DFT results

HfTiIr2Si4 (Pm), at 6 GPa; r²SCAN; volume per atom: 14 A^3/atom
MgGeO2 (P4/nmm, No. 129); LDA; volume per atom: 15 A^3/atom